DFT results

crystal	symmetry	system	experiment	theory	remark	result
HfZr₂Al	P4/mmm, #123	-	-	DFT (r2SCAN)	doubtful	average electron speed at the Fermi level 2.792 10⁵ m/s
CuAg₄In₃	P-6m2, #187	with the lattice vectors of AuAg₄In₃	-	HSEsol	doubtful	N(E) within ~0.2 eV of EF 0.301 states/eV per atom
KLuSe₂	P-3m1, #164	biaxially strained by -1% in the (10-10) plane	-	hybrid DFT (HSE06)	-	theoretical band gap 2.86 eV
Cd4HgS4Te	Imm2	-	-	DFT (r2SCAN)	-	CBM effective mass 0.10 mₑ
KAgNaIrH₆	F-43m, #216	-	-	r2SCAN+D3(BJ)	-	Γ-point frequency of the computational cell's topmost phonon branch 2210 cm-1
GaB₃As₃Sb	Cm, #8	-	-	DFT (r2SCAN)	-	volume 16.9 Å³/atom
Li₃Te₂	P4mm, #99	-	-	hybrid DFT (HSE06)	-	volume 24.0 Å³/atom
cubic potassium cesium antimonide	-	(001) biaxial strain, ε∥ = -3%, ε⊥ = 0	CsK2Sb (cubic, AlCu2Mn type, Fm-3m): band gap 1.0 eV (p-type)	DD-RSH-CAM	-	theoretical band gap 1.93 eV
MgHg₄STe₄	I-4m2, #119	biaxially strained by -0.75% in the (001) plane	-	DFT-PBEsol	-	volume 32.2 Å³/atom
Cs₂Li₄Br₃Cl₃	I222, #23	-	-	MS0	doubtful	reciprocal of the direction-averaged inverse hole effective mass 3.507 mₑ
CoCuCrS₄	P222, #16	-	-	DFT (r2SCAN)	doubtful	magnetic moment per atom 0.29 μ_B/atom
LaYTl₂TeS₃	Pm, #6	-	-	vdW-DF-cx	-	reciprocal of the direction-averaged inverse hole effective mass 0.438 mₑ